{"formula": "ordered ZnS0.5Se0.5", "sg": "No. 156", "case": "under biaxial strain of +3% in the (0001) plane", "xc": "LDA", "computed smallest direct gap [eV]": 1.325}